formula, symmetry, system, theory, computed bandgap [eV]
Ti5TaRu6, Immm, -, HISS, 0.00
NbNi₂, -, "(001) slab, approximately 11 Å thick, indexed in the ordered unit cell, with Ti on the outermost Nb sites", r2SCAN, 0.00